Calculated properties

hybrid DFT (HSE06) gives TaAgNiCu [I-4m2] (remark: doubtful: it includes the strain energy of another functional's geometry) a formation energy of 0.30 eV/atom.

SevenNet-l3i5 (machine-learned potential) predicts that GaAl2N2P [P3m1] has a formation energy of -0.58 eV/atom.